Computed values

| formula | symmetry | case | functional | remark | result |
|---|---|---|---|---|---|
| BaLaTiNbO6 | Fdd2, orthorhombic | - | GGA-PBEsol | - | formation energy -3.10 eV/atom |
| Co2VO5 | Cc | - | r2SCAN+U | - | shear modulus μ 70 GPa; modulus of elasticity 184 GPa |
| TaNb2O5 | R-3m, rhombohedral | - | r²SCAN | - | theoretical energy band gap 0.00 eV |
| Co2GaGe | Fm-3m | - | r²SCAN | - | volume per atom 11.8 Å3/atom |
| FeTiO3F | Cc, monoclinic | transition: Néel | HSE06 fit to orders, Monte Carlo | - | T_N (HSE06, fit to magnetic configurations) 246 K |
| SrGeO2 | Cmcm, orthorhombic | - | r²SCAN | - | volume per atom 21.3 Å3/atom |
| NbW2CoB3 | Cmcm, orthorhombic | - | r²SCAN | the magnetic order is undecided | maximum on-site magnetic moment 0.30 Bohr magnetons; magnetization 0.06 T; magnitude of the spin polarization at the Fermi level 2 %; energy gain of the FM state over the most stable alternative spin configuration 0.9 meV per magnetic atom |
| Ni2InSb3 | P2, monoclinic | NSP calculation | r2SCAN+rVV10 | - | formation energy -0.16 eV/atom |
| Sr2NbMoO6 | P2_1/c, monoclinic | - | r²SCAN | - | shear modulus μ 83 GPa; modulus of elasticity 215 GPa |
| Ru2IrO5 | P4/m | - | r²SCAN | - | maximum on-site magnetic moment 0.85 Bohr magnetons; magnetization 0.06 T; magnitude of the spin polarization at the Fermi level 9 %; energy gain of the FM state over the most stable alternative spin configuration -35 meV per magnetic atom |
| Ca3CuNi2N3 | Cccm, orthorhombic | - | r²SCAN | - | volume per atom 14.8 Å3/atom |
| Au2MoO6 | P4_2/mnm, tetragonal | (201) slab | r²SCAN | - | ionization energy 6.91 eV |